Calculations on antipolar orthorhombic (Pbca) ZrO2 with uncompensated vacancies on 1.56% of the O sites (clamped to the polar phase's (111) plane at -2% biaxial strain, in its own lowest orientation, Zr32O63 cell) with r2SCAN+rVV10 yield a Bader charge of Zr (average) of 2.65 e and a Bader charge of O (average) of -1.34 e.